[PBEsol on r2SCAN geometries] Mg at an Ta site in a-Ta4N5, averaged over sites (remark: not checked against measurements; a learned potential made the glass; only 2 sites gave a value; sites were chosen for an easy hop of the host's atom): energy barrier for hopping into an adjacent Ta vacancy = 0.40 eV
[harmonic transition-state theory on RPBE//rev-vdW-DF2] dissociation of adsorbed SiCl3OCH(CH3)2 into adsorbed SiCl2OCH(CH3)2 and Cl on Si/Ti-terminated C54 TiSi2(131) (a < b < c setting) (remark: the reactant is unbound in this method, so this means little): base-10 logarithm of the forward reaction rate constant in s⁻¹ at 200 °C = 10.5, base-10 logarithm of the forward reaction rate constant in s⁻¹ at 300 °C = 10.9, base-10 logarithm of the forward reaction rate constant in s⁻¹ at 400 °C = 11.2